Formula; Symmetry; Functional; Formation energy per atom [eV/atom]
CuMg₂I₅; No. 11; r2SCAN+rVV10; -0.95
Ca₂Au₂BiSb; No. 156; r²SCAN; -0.84
Cd₅Zr₂S₄Cl₁₀; No. 3; HSE06+D3; -1.42
Be₂SiP₃; No. 44; r²SCAN; -0.29